| formula | symmetry | method | result |
|---|---|---|---|
| FeNpO4 | P21/c | r²SCAN+U | sizes of spin moments (with spin-orbit coupling, Fe) 3.47 μB; sizes of spin moments (with spin-orbit coupling, Np) 0.97 μB |
| Np1 S4 Sn1 Tl2 | P2/m, No. 10 | r²SCAN+rVV10 | sizes of spin moments (with spin-orbit coupling, Np) 2.83 μB |
| SrBiRuO6 | P-31c | r²SCAN | sizes of spin moments (with spin-orbit coupling, Ru) 1.46 μB |
| O6 Sr2 U1 Zr1 | P21/c, No. 14 | r²SCAN+U | sizes of spin moments (with spin-orbit coupling, U) 1.56 μB |
| Cu1 Ir1 O5 Sr1 | C2/c, No. 15 | r²SCAN+U | sizes of spin moments (with spin-orbit coupling, Cu) 0.60 μB; sizes of spin moments (with spin-orbit coupling, Ir) 0.92 μB |
| Sc3Te | Cmcm | r²SCAN | sizes of spin moments (with spin-orbit coupling, Sc) 0.22 μB; net spin moment (with spin-orbit coupling) 1.12 μB per formula unit |
| VSbSe4 | C2/m | r²SCAN+rVV10 | sizes of spin moments (with spin-orbit coupling, V) 1.53 μB |
| Cr1 F6 Sn1 Tl2 | Pmmn, No. 59 | r²SCAN+U | sizes of spin moments (with spin-orbit coupling, Cr) 3.05 μB |
| Cr1 N1 Pt1 Ti2 | P4/mmm, No. 123 | r²SCAN | sizes of spin moments (with spin-orbit coupling, Cr) 2.30 μB |
| Cr1 Li4 O6 Sb1 | C2, No. 5 | r²SCAN+U | sizes of spin moments (with spin-orbit coupling, Cr) 2.44 μB |
| Fe1 Ir3 Si4 Zr2 | P-4m2, No. 115 | r²SCAN | sizes of spin moments (with spin-orbit coupling, Fe) 1.82 μB |
| RbBa2USe5 | Immm | r²SCAN+rVV10 | sizes of spin moments (with spin-orbit coupling, U) 1.17 μB |
| I1 Ni1 O6 Ra1 | P312, No. 149 | r²SCAN | sizes of spin moments (with spin-orbit coupling, Ni) 0.87 μB; net spin moment (with spin-orbit coupling) 1.00 μB per formula unit |
| Hf3 Ti2 Zn3 | Immm, No. 71 | r²SCAN | sizes of spin moments (with spin-orbit coupling, Ti) 0.55 μB; net spin moment (with spin-orbit coupling) 1.33 μB per formula unit |
| Fe2 Ni1 Ta1 | P4/mmm, No. 123 | r²SCAN | sizes of spin moments (with spin-orbit coupling, Ta) 0.49 μB; sizes of spin moments (with spin-orbit coupling, Fe) 2.02 μB; sizes of spin moments (with spin-orbit coupling, Ni) 0.15 μB; net spin moment (with spin-orbit coupling) 2.91 μB per formula unit |
| Ni3 Pd1 Pt12 | P4/mmm, No. 123 | r²SCAN | sizes of spin moments (with spin-orbit coupling, Ni) 1.06 μB |
| Br2 I4 Np1 Tl2 | C2/m, No. 12 | r²SCAN+rVV10 | sizes of spin moments (with spin-orbit coupling, Np) 2.86 μB |
| Am3 N11 Si6 | P4bm, No. 100 | r²SCAN | sizes of spin moments (with spin-orbit coupling, Am) 5.38 μB; net spin moment (with spin-orbit coupling) 17.53 μB per formula unit |
| Li2 Pa1 S6 Ti2 | C2/m, No. 12 | r²SCAN | sizes of spin moments (with spin-orbit coupling, Pa) 0.41 μB; sizes of spin moments (with spin-orbit coupling, Ti) 0.91 μB |
| Ag1 Cl6 Sc1 Tl1 | C2, No. 5 | r²SCAN+rVV10 | sizes of spin moments (with spin-orbit coupling, Ag) 0.36 μB |
| Ba2 Ir1 O6 Yb1 | Fm-3m, No. 225 | r²SCAN | sizes of spin moments (with spin-orbit coupling, Yb) 0.78 μB; sizes of spin moments (with spin-orbit coupling, Ir) 0.78 μB; net spin moment (with spin-orbit coupling) 2.69 μB per formula unit |
| AgW2O2Br6 | Cm | r²SCAN+U+rVV10 | sizes of spin moments (with spin-orbit coupling, W) 0.66 μB; sizes of spin moments (with spin-orbit coupling, O) 0.13 μB |
| UCm3O7 | Cmcm, No. 63 | r²SCAN+U | sizes of spin moments (with spin-orbit coupling, U) 0.81 μB |
| Al1 Te2 Y6 | P-62m, No. 189 | r²SCAN+rVV10 | sizes of spin moments (with spin-orbit coupling, Y) 0.22 μB; net spin moment (with spin-orbit coupling) 3.07 μB per formula unit |
| B12 Gd1 Ra1 | P4/mmm, No. 123 | r²SCAN | sizes of spin moments (with spin-orbit coupling, Gd) 6.98 μB |
| Np2 Pa2 S7 | Cm, No. 8 | r²SCAN | sizes of spin moments (with spin-orbit coupling, Pa) 0.65 μB; sizes of spin moments (with spin-orbit coupling, Np) 3.45 μB |
| TiFeIrGe | F-43m | r²SCAN | sizes of spin moments (with spin-orbit coupling, Fe) 2.08 μB |
| Mo1 O6 Ta1 V2 | R3, No. 146 | r²SCAN+U | sizes of spin moments (with spin-orbit coupling, V) 2.09 μB; sizes of spin moments (with spin-orbit coupling, Mo) 1.65 μB |
| Br6 Cs1 Ga1 Np1 | P312, No. 149 | r²SCAN+rVV10 | sizes of spin moments (with spin-orbit coupling, Np) 2.85 μB; net spin moment (with spin-orbit coupling) 2.88 μB per formula unit |
| Cr2 V3 W6 | C2/m, No. 12 | r²SCAN | sizes of spin moments (with spin-orbit coupling, Cr) 1.95 μB |
| Ir1 Ni2 Pt2 | R-3m, No. 166 | r²SCAN | sizes of spin moments (with spin-orbit coupling, Ni) 0.97 μB; sizes of spin moments (with spin-orbit coupling, Ir) 0.55 μB; sizes of spin moments (with spin-orbit coupling, Pt) 0.23 μB; net spin moment (with spin-orbit coupling) 2.81 μB per formula unit |
| Cu2 Pa1 S4 Tl2 | C2/m, No. 12 | r²SCAN | sizes of spin moments (with spin-orbit coupling, Pa) 0.62 μB; net spin moment (with spin-orbit coupling) 0.86 μB per formula unit |